Simulation summary

At the DFT (r2SCAN) level, Hf8 O48 Pd1 Ti15 (No. 8) shows an E_f of -3.34 eV per atom. At the DFT (r2SCAN) level, Ru8CuAl (P2/m) shows an E_f of -0.05 eV per atom. At the DFT (r2SCAN) level, Nd2O2Te (neodymium oxytelluride) (No. 139) shows an E_f of -3.17 eV per atom. At the DFT (r2SCAN) level, C6 Hg2 Ta7 (No. 164) shows an E_f of -0.55 eV per atom. At the r2SCAN+rVV10 level, In (indium) (No. 47) shows an E_f of 0.02 eV per atom. According to r2SCAN+U, Ni23RuO24 (C2/m) has an E_f of -1.18 eV per atom. According to r2SCAN+rVV10, SnAs (tin arsenide) (No. 12) has an E_f of -0.08 eV per atom. According to DFT (r2SCAN), LaHfSbO6 (P312) has an E_f of -2.95 eV per atom. According to HSEsol, Be7 Cu16 Ge7 Pb1 Si1 Te32 (No. 1) has an E_f of -0.24 eV per atom. At the r2SCAN+rVV10 level, hexagonal strontium nickelate (No. 194) shows an E_f of -2.00 eV per atom. According to hybrid DFT (HSE06), RbNaGe2O5 (P21) has an E_f of -1.79 eV per atom. According to DFT (r2SCAN), C5 Mo4 W3 (No. 187) has an E_f of -0.05 eV per atom. At the DFT (r2SCAN) level, Al2 Ge1 Ti1 (No. 131) shows an E_f of -0.34 eV per atom. According to r2SCAN+rVV10, AgAuSe4 (P21/m) has an E_f of -0.09 eV per atom. According to r2SCAN+rVV10, As6 Ba4 O1 Zn6 (No. 115) has an E_f of -1.05 eV per atom. According to r2SCAN+rVV10, Ni1 S6 Ta2 (No. 12) has an E_f of -0.98 eV per atom.